an Ga atom inserted into amorphous Al₃O₃N (charge state +3, averaged over the lowest-energy site in each cell) was studied in r2SCAN (remark: this method missed its lab check; a learned potential made the glass), where its shortest Ga–X distance (X = any atom) equals 1.85 Å.
Ga substituting for As at the Ga-core 60° perfect dislocation in gallium(III) arsenide (space group F4̄3m) (Burgers vector 1/2⟨110⟩, line along ⟨110⟩, glide plane (111), core structure: glide set, with a 5/7 ring and a single period, one defect per 16.0 Å of line) was studied in r2SCAN, where its shortest bond length of Ga at the dislocation core in the -2 charge state equals 2.40 Å, its Löwdin atomic charge of Ga at the dislocation core (defect charge state -2) equals -0.28 e, its distance of the lowest-energy site from the dislocation core centre, charge state -2 equals 3.3 Å and its percentage excess in Voronoi volume, in the pristine core, at its preferred site in charge state -2 equals 15.2 %.